Simulation summary

wurtzite ZnO [P63mc], Ag on Zn's site next to Li on Zn's site, charge 0, spin 1, about Cs symmetry, nucleus: Zn with 4 O at 1.96 to 1.98 Å, 3.28 Å from the atom with the most spin, mean of 2 alike; hybrid DFT (HSE06) (remark: the isotropic part lacks core polarization); smallest-magnitude principal value of the ⁶⁷Zn hyperfine tensor -5.50 MHz; ⁶⁷Zn HFC tensor eigenvalue of intermediate magnitude -5.98 MHz; principal component of A(⁶⁷Zn) with the largest absolute value -7.69 MHz